DFT results

| Compound | Space group | System | Method | Remark | Result |
|---|---|---|---|---|---|
| TiSiC2 | P63mc, no. 186 | +3% uniaxial deformation along [0001] | PET-OMat-S (machine-learned potential) | - | E_strain 10.22 meV per atom; uniaxial tensile stress (negative in compression) 9.050 GPa |
| NbW2MoSe8 | Pmm2, no. 25 | biaxially strained by +1.5% in the (010) plane, cell otherwise fixed | GFN1-xTB (tight binding) | - | E_strain 4.529 meV per atom; mean in-plane stress σ∥ (positive = tensile) 2.378 GPa |
| La2Pt3Pd3 | P-4m2 | +2% biaxial strain in the (100) plane | GGA-PBEsol | - | E_strain 7.629 meV per atom; mean in-plane stress σ∥ (positive = tensile) 3.207 GPa |
| Pt3Ag | Cmmm, no. 65 | -1% uniaxial deformation along [001] | EAM (force field) | - | E_strain 0.987 meV per atom; uniaxial tensile stress (negative in compression) -2.128 GPa |
| Ga4PAsSb2 | Cm | -2% biaxial strain in the (001) plane | GGA-PBE | - | E_strain 7.550 meV per atom; mean in-plane stress σ∥ (positive = tensile) -2.278 GPa |
| Hf3ZrO8 | Pmm2, no. 25 | biaxially strained by +1.6% in the (100) plane, cell otherwise fixed | GGA-PBEsol | - | E_strain 6.483 meV per atom; mean in-plane stress σ∥ (positive = tensile) 6.239 GPa |
| GeMoO5 | Pmn21 | +1.5% uniaxial strain along [010] | GGA-PBEsol | doubtful | E_strain 3.061 meV per atom |
| Bi2TiAlO6 | Amm2, no. 38 | -1% uniaxial deformation along [010] | SevenNet-0 (machine-learned potential) | - | E_strain 0.607 meV per atom; uniaxial tensile stress (negative in compression) -1.585 GPa |